DFT results

At the r²SCAN level, a (201)-oriented tetragonal GaIr2SrSi surface [P4/nmm] shows a vacuum work function of 3.30 eV. According to r²SCAN, a (110)-oriented tetragonal ordered TiIn0.8Ga0.2 surface [P4/mmm] has a vacuum work function of 4.04 eV. At the r²SCAN level, a (11-20)-oriented trigonal AlFe4Ge surface [P3m1] shows a vacuum work function of 4.64 eV. At the PBEsol level, a (111)-oriented A15 AuTi3 surface shows a vacuum work function of 3.67 eV. At the r²SCAN level, a (001)-oriented tetragonal Mo3Si4 surface [I4/mmm] shows a vacuum work function of 4.06 eV. According to r²SCAN, a (10-11)-oriented hexagonal Ta2ZrB6 surface [P6/mmm] has a vacuum work function of 3.59 eV. At the r²SCAN level, a (110)-oriented orthorhombic Sn2CuBa surface [Cmcm] shows a vacuum work function of 2.73 eV. At the r²SCAN level, a (011)-oriented orthorhombic ZnTi3O surface [Cmcm] shows a vacuum work function of 3.76 eV. At the r²SCAN level, a (130)-oriented orthorhombic Zn3Ni2Sc3 surface [Cmcm] (NSP calculation) shows a vacuum work function of 3.76 eV. At the r²SCAN level, a (104)-oriented tetragonal Al5Mn3 surface [P4/mmm] shows a vacuum work function of 4.45 eV. According to r²SCAN, a (102)-oriented tetragonal Fe5SiB2 surface [I4/mcm] has a vacuum work function of 4.67 eV. At the r²SCAN level, a (112)-oriented tetragonal titanium diantimonide surface [I4/mcm] shows a vacuum work function of 4.47 eV.